[r2SCAN] hexagonal lanthanum fluoride selenide (P6_3/mmc), (11-20) surface, 8.4 Å thick film: E_vac − E_VBM = 5.2 eV
[HSE06] Ti2WB2, (100) film, about 9 Å thick (on the ordered crystal's own axes): electron work function = 3.9 eV
[SCAN] cubic TiW2 (Fd-3m): density of states within about 0.4 eV of the Fermi energy = 0.511 states/eV per atom
[r2SCAN] orthorhombic Zr3ZnO (Cmcm), (110) surface, 6.5 Å thick film: electron work function = 3.5 eV